| crystal | space group | method | volume [Å³/atom] |
|---|---|---|---|
| FeBr3 | P6_3/mcm, No. 193 | r2SCAN+rVV10 | 27.7 |